Compound	Symmetry	Case	Method	Lowest Γ-point phonon frequency excluding acoustic modes (imaginary reported as negative) [cm⁻¹]
gallium(II) sulfide	R-3m	applied [11-20]–[0001] shear of +1.5%	HSE06+D3	74.87